| formula | symmetry | system | method | remark | result |
|---|---|---|---|---|---|
| LiTaO₃ | Cmcm | (100)-oriented surface, film 9.9 angstroms in thickness | DFT-LDA | - | ionisation energy 7.9 eV |
| Ge₂Bi₂Te₅ | Cm | - | DFT (PBE) | doubtful: the gap is so narrow that the bands may be inverted | electron effective mass m* 0.16 m_e |
| Hf₃ZrO₈ | Pmm2 | - | DFT (PBEsol) | - | lattice parameter along the a axis 3.561 Å; b lattice parameter 7.121 Å; cell parameter along the c axis 5.142 Å |
| NiAgCu2 | P4mm | (110) surface, 3.8 Å film | DFT (PBEsol) | - | density of states N(E) averaged over approximately EF ± 0.2 eV 1.074 states/eV per atom |